{"compound": "SiN2", "space_group": "Pa-3", "system": "+1% [111] uniaxial strain", "method": "GGA-PBEsol", "energy relative to the unstrained structure [meV/atom]": 1.868, "uniaxial normal stress (compression negative) [GPa]": 8.164}
{"compound": "HfS3", "space_group": "P21/m", "system": "-4.5% [010] uniaxial strain", "method": "r2SCAN+D3(BJ)", "energy relative to the unstrained structure [meV/atom]": 23.19, "uniaxial normal stress (compression negative) [GPa]": -8.303}
{"compound": "ordered Zr0.5Ti0.5O2", "space_group": "C2", "system": "under biaxial strain of -3% in the (001) plane", "method": "r²SCAN", "energy relative to the unstrained structure [meV/atom]": 15.57, "mean in-plane stress σ_∥ (positive = tensile) [GPa]": -6.521}
{"compound": "Ga2S3", "space_group": "Imm2", "system": "under biaxial strain of +1% in the (001) plane", "method": "r²SCAN", "energy relative to the unstrained structure [meV/atom]": 0.949, "mean in-plane stress σ_∥ (positive = tensile) [GPa]": 0.810}
{"compound": "ZnIn2TiO6", "space_group": "R3", "system": "-1.5% uniaxial strain along [0001]", "method": "SevenNet-l3i5 (machine-learned potential)", "energy relative to the unstrained structure [meV/atom]": 0.444, "uniaxial normal stress (compression negative) [GPa]": -0.699}
{"compound": "Al3GaSb2Bi2", "space_group": "Fmm2", "system": "-3% uniaxial strain along [010], other dimensions held", "method": "r²SCAN", "energy relative to the unstrained structure [meV/atom]": 8.546, "uniaxial normal stress (compression negative) [GPa]": -3.052}
{"compound": "YMoO3", "space_group": "Pnma", "system": "+2.4% uniaxial strain along [001]", "method": "GGA-PBEsol", "remark": "not the ground state; doubtful", "energy relative to the unstrained structure [meV/atom]": 3.696, "uniaxial normal stress (compression negative) [GPa]": 4.313}
{"compound": "ordered In0.5Ga0.25Al0.25As0.75P0.25", "space_group": "Cm", "system": "+2% biaxial strain parallel to (001), zero out-of-plane strain", "method": "GGA-PBEsol", "energy relative to the unstrained structure [meV/atom]": 9.006, "mean in-plane stress σ_∥ (positive = tensile) [GPa]": 2.803}
{"compound": "SnSi2Ge3", "space_group": "Cm", "system": "+2% biaxial strain in the (001) plane, other dimensions held", "method": "GGA-PBEsol", "energy relative to the unstrained structure [meV/atom]": 9.432, "mean in-plane stress σ_∥ (positive = tensile) [GPa]": 3.078}
{"compound": "PbSnTeSe", "space_group": "P21/m", "system": "+3.6% shear deformation between [100] and [010]", "method": "rVV10", "energy relative to the unstrained structure [meV/atom]": 3.655, "σ_shear [GPa]": 0.994}
{"compound": "ordered Si0.5Ge0.5", "space_group": "P21", "system": "-1% [100] uniaxial strain", "method": "PET-MAD-S 1.6 (machine-learned potential)", "energy relative to the unstrained structure [meV/atom]": 1.008, "uniaxial normal stress (compression negative) [GPa]": -1.637}
{"compound": "wurtzite ZnO", "system": "-3% biaxial strain parallel to (10-10), zero out-of-plane strain", "method": "r²SCAN", "energy relative to the unstrained structure [meV/atom]": 22.96, "mean in-plane stress σ_∥ (positive = tensile) [GPa]": -10.98}
{"compound": "Co2RhNi3Mg6", "space_group": "Immm", "system": "+1% biaxial strain in the (001) plane", "method": "PET-MAD-S 1.6 (machine-learned potential)", "energy relative to the unstrained structure [meV/atom]": 1.794, "mean in-plane stress σ_∥ (positive = tensile) [GPa]": 2.051}
{"compound": "rock salt PbTe", "space_group": "Fm-3m", "system": "uniaxial [111] strain of +3.6%, laterally clamped", "method": "GGA-PBEsol", "energy relative to the unstrained structure [meV/atom]": 8.440, "uniaxial normal stress (compression negative) [GPa]": 2.207}
{"compound": "YCuSnSe2S", "space_group": "Cc", "system": "+2.4% biaxial strain parallel to (100), zero out-of-plane strain", "method": "r2SCAN+rVV10", "energy relative to the unstrained structure [meV/atom]": 8.594, "mean in-plane stress σ_∥ (positive = tensile) [GPa]": 2.310}
{"compound": "ordered Cd0.75Hg0.25S0.5Se0.5", "space_group": "R3m", "system": "under biaxial strain of +3% in the (10-10) plane", "method": "Stillinger-Weber (force field)", "energy relative to the unstrained structure [meV/atom]": 16.01, "mean in-plane stress σ_∥ (positive = tensile) [GPa]": 3.164}
{"compound": "HfSn2", "space_group": "Cmcm", "system": "-2.25% biaxial strain parallel to (001), zero out-of-plane strain", "method": "MACE-MPA-0 (machine-learned potential)", "energy relative to the unstrained structure [meV/atom]": 14.94, "mean in-plane stress σ_∥ (positive = tensile) [GPa]": -4.992}
{"compound": "Li3TaSe2Te2", "space_group": "Cmm2", "system": "-0.75% [010] uniaxial strain", "method": "GGA-PBEsol", "energy relative to the unstrained structure [meV/atom]": 0.057, "uniaxial normal stress (compression negative) [GPa]": -0.074}
{"compound": "ordered RbAgSe0.5Te0.5", "space_group": "P-6m2", "system": "under biaxial strain of -2% in the (10-10) plane", "method": "r2SCAN+SOC", "energy relative to the unstrained structure [meV/atom]": 4.104, "mean in-plane stress σ_∥ (positive = tensile) [GPa]": -1.054}
{"compound": "ZnN6", "space_group": "P21/c", "system": "under biaxial strain of +2% in the (001) plane", "method": "r2SCAN+D3(BJ)-ATM", "energy relative to the unstrained structure [meV/atom]": 1.415, "mean in-plane stress σ_∥ (positive = tensile) [GPa]": 0.821}
{"compound": "anatase TiO2", "space_group": "I41/amd", "system": "+2% biaxial strain in the (100) plane", "method": "GFN1-xTB (tight binding)", "energy relative to the unstrained structure [meV/atom]": 2.700, "mean in-plane stress σ_∥ (positive = tensile) [GPa]": 2.155}
{"compound": "Be3MgSeTe3", "space_group": "R3m", "system": "-2.4% [0001] uniaxial strain", "method": "r²SCAN", "energy relative to the unstrained structure [meV/atom]": 4.996, "uniaxial normal stress (compression negative) [GPa]": -2.808}
{"compound": "Al8P4As3Sb", "space_group": "P3m1", "system": "-2.25% uniaxial strain along [11-20]", "method": "GFN1-xTB (tight binding)", "energy relative to the unstrained structure [meV/atom]": 2.820, "uniaxial normal stress (compression negative) [GPa]": -1.980}
{"compound": "ordered Ga0.5Al0.5Te0.125Se0.875", "space_group": "P3m1", "system": "-2% [11-20] uniaxial strain", "method": "PET-MAD-S 1.6+D3(BJ) (machine-learned potential)", "energy relative to the unstrained structure [meV/atom]": 2.909, "uniaxial normal stress (compression negative) [GPa]": -1.877}
{"compound": "AuGaTe2", "space_group": "I-42d", "system": "+3.6% uniaxial strain along [110]", "method": "r²SCAN", "energy relative to the unstrained structure [meV/atom]": 6.915, "uniaxial normal stress (compression negative) [GPa]": 1.997}
{"compound": "Pb3CdSe4", "space_group": "C2/m", "system": "under biaxial strain of -1.5% in the (010) plane", "method": "GFN1-xTB (tight binding)", "energy relative to the unstrained structure [meV/atom]": 4.135, "mean in-plane stress σ_∥ (positive = tensile) [GPa]": -1.774}
{"compound": "PbNb2O6", "space_group": "C2/m", "system": "under biaxial strain of -3% in the (001) plane", "method": "MACE-MPA-0 (machine-learned potential)", "energy relative to the unstrained structure [meV/atom]": 14.28, "mean in-plane stress σ_∥ (positive = tensile) [GPa]": -4.840}
{"compound": "ordered Mg0.5Cd0.5S", "space_group": "R3m", "system": "uniaxial [0001] strain of +1%, laterally clamped", "method": "r²SCAN", "energy relative to the unstrained structure [meV/atom]": 0.598, "uniaxial normal stress (compression negative) [GPa]": 0.988}
{"compound": "cinnabar-type HgTe", "system": "+3.6% shear deformation between [11-20] and [0001]", "method": "MACE-MPA-0 (machine-learned potential)", "energy relative to the unstrained structure [meV/atom]": 1.775, "σ_shear [GPa]": 0.474}
{"compound": "BaPdGe3", "space_group": "I4mm", "system": "-3% uniaxial strain along [110]", "method": "SevenNet-l3i5 (machine-learned potential)", "energy relative to the unstrained structure [meV/atom]": 2.804, "uniaxial normal stress (compression negative) [GPa]": -1.359}
{"compound": "Cs2Cd2SSe2", "space_group": "C2/m", "system": "under biaxial strain of -1% in the (100) plane", "method": "r²SCAN", "energy relative to the unstrained structure [meV/atom]": 0.900, "mean in-plane stress σ_∥ (positive = tensile) [GPa]": -0.418}
{"compound": "ZrCoBi", "space_group": "F-43m", "system": "-1% [110] uniaxial strain", "method": "PET-MAD-S 1.6 (machine-learned potential)", "energy relative to the unstrained structure [meV/atom]": 0.844, "uniaxial normal stress (compression negative) [GPa]": -1.424}